DFT results

the reaction Zn(C2H5)(hfac)* → Zn(C2H5)* + hfac* on Ru(0001), hfac: hexafluoroacetylacetonate | harmonic transition-state theory on optB88-vdW//rev-vdW-DF2 (remark: the same calculation in rev-vdW-DF2 missed its lab check on barriers; the saddle has no imaginary mode on a rigid slab) | 200 °C forward rate constant, log10(k/s⁻¹): 12.0 | 300 °C forward rate constant, log10(k/s⁻¹): 12.2 | 400 °C forward rate constant, log10(k/s⁻¹): 12.4 | log₁₀(k_−1/s⁻¹), reverse step, per site with θ = 1 for each reacting adsorbate, T = 300 °C: 11.4 | log10 of the reactive sticking probability at 300 °C: 0.0